Computed values

CH$_{2}$CHCHCHCCH* on Al-terminated θ-CuAl$_{2}$(001) by rev-vdW-DF2 => shortest interfacial C–Al bond, adsorbate C to surface Al 2.01 angstrom, maximum C-C bond length within the adsorbate 1.53 angstrom
amorphous indium-gallium oxide (1:1 In:Ga), Ga atom (bonded to 3 O and 1 H; to 4 O without the defect; 1.72 Å from the defect) at an O vacancy holding two H (charge +2; as one H on metal and a hydroxyl; the missing O was bonded to 1 In and 2 Ga; nearest metals Ga at 1.8 Å, Ga at 1.9 Å, In at 2.4 Å, Ga at 3.4 Å and In at 3.8 Å) by r²SCAN (remark: not checked against measurements; a learned potential made the glass; without the cell's charged background, about 0.2 eV higher per unit of positive charge; with the core hole its sign may differ) => initial-state Ga 1s core-level binding energy shift relative to the Ga average in the defect-free film 1.07 eV, Ga 1s binding energy shift in the initial-state approximation, relative to the same atom without the defect 0.83 eV
clean Ru(0001), reaction triazole → C2H3N3* (with its ring open; triazole = 1,2,4-triazole), cell footprint 1.01 nm² by optB88-vdW//r2SCAN+rVV10 (remark: r2SCAN+rVV10 missed its lab check on barriers) => activation barrier from the adsorbed state 0.43 eV, E$_{TS}$ − E(separated reactants) -0.73 eV
amorphous InGaZnO$_{4}$ generated with a cooling rate of 3 K/ps, O atom (bonded to 3 In and 1 Ga; 3.90 Å from the defect) at interstitial H (charge -1; as a hydroxyl; nearest metals Ga at 2.4 Å, In at 2.5 Å, In at 2.8 Å, In at 3.2 Å and Zn at 3.3 Å) by r²SCAN (remark: not checked against measurements; a learned potential made the glass; it may ionize in a larger cell; metals trap two of the electrons, and in HSE06 such forms are almost never as stable as charge +1; includes a lasting rearrangement of the glass; without the cell's charged background, about 0.2 eV higher per unit of positive charge; with the core hole its sign may differ) => initial-state O 1s core-level binding energy shift relative to the O average in the defect-free film -0.30 eV, O 1s binding energy shift in the initial-state approximation, relative to the same atom without the defect -0.05 eV
HF-induced B–O bond rupture in aqueous solution for the borosilicate glass model BF$_{2}$-OSi(OH)$_{3}$, with 3 extra explicit water molecules and 1 M etchant, via an associative route by r2SCAN-D4/SMD//B3LYP-D4 (remark: this method missed its lab check; the change with temperature is unreliable; rough, as its top isn't a saddle) => log₁₀(k$_{TST}$/s⁻¹) per bond (80 °C, [etchant] = 1 M) -0.1
normal-density amorphous SiO$_{2}$ generated by bond switching, one triplet O2 molecule by r2SCAN+rVV10 (remark: the glass is a bond-switching model; the search can miss sites where the gas takes an electron or reacts; in some cells a structure isn't fully relaxed) => binding energy at the deepest site in the host (free gas as zero, negative if bound, median across 5 cells) -0.32 eV, energy of solution from the free gas into the most stable site, zero-point energy included (negative if bound, median of 5 simulation cells) -0.29 eV
the aqueous reaction SiHF3 + H2O → SiF3(OH) + H2, undissociated molecules at 1 mol/L in pure water, no explicit solvent by ωB97M-V/SMD//B3LYP-D4 (remark: checked against only a few measurements) => G(products) − G(reactants) at 25 °C -84.9 kJ mol⁻¹, reaction energy (electronic, no ZPE or thermal corrections) -71.4 kJ mol⁻¹
amorphous In-Ga-Zn oxide (In:Ga:Zn = 4:2:3), In atom (bonded to 4 O and 1 H; to 5 O without the defect; 2.06 Å from the defect) at an O vacancy holding one H (charge +1; as H on metal; the missing O was bonded to 2 In and 1 Zn; nearest metals In at 2.0 Å, Zn at 2.1 Å, In at 2.1 Å, Ga at 3.5 Å and In at 3.5 Å) by HSE06 on r2SCAN geometries (remark: such values missed their lab check, which had only other elements; a learned potential made the glass) => C_Q(¹¹⁵In) 168 MHz
wurtzite AlN with Ca on 8.33% of the cation sites and O on 8.33% of the anion sites, stress-free, one quasi-random Al44Ca4N44O4 cell by LDA (remark: the same calculation in r2SCAN+rVV10 missed its lab check) => ε∞ (E ⊥ c) 4.48, high-frequency dielectric constant parallel to the c axis 4.68
amorphous In2O3, O atom (neighbours In at 2.21 Å (which has 6 O), In at 2.28 Å (6 O), In at 2.30 Å (5 O), In at 2.32 Å (4 O); 2.46 Å from the defect) at an O vacancy holding one H (charge 0; as H on metal; the missing O was bonded to 3 In; nearest metals In at 1.6 Å, In at 2.1 Å, In at 2.4 Å, In at 3.1 Å and In at 3.8 Å) by LAK on r2SCAN geometries (remark: a learned potential made the glass; this form is never the stable one in HSE06) => l = 0 component of the spin population in the atom's PAW augmentation sphere 0.005 electrons, α minus β p-electron population in the atom's PAW sphere 0.057 electrons
Ag (Fm$\bar{3}$m, no. 225), Se substituting for Ag at the (111) coherent twin boundary by r2SCAN (VASP) (remark: this method missed its lab check) => change in fault energy per 1% of sites, estimated for a dilute random solid solution -1.7 mJ/m²
L12 Al3Sc(111) / CsCl-type IrAl(110) junction, stacking from bottom to top, 5:12 coincidence cell, strain ≤ 1.8%, close-packed rows rotated by 19° from one crystal to the next by LAK + Landauer transport (remark: the same calculation in r2SCAN missed its lab check on sharp joins of pure metals; an idealized interface; a layer is distorted or partly rebuilt) => Sharvin-corrected specific resistance 6.27 fΩ m², mean electron reflectivity (incidence from the lower Al$_{3}$Sc) 79.2 %, average reflection probability of electrons arriving from the overlying IrAl 61.4 %, areal Landauer conductance 0.1122 ×10¹⁵ S/m²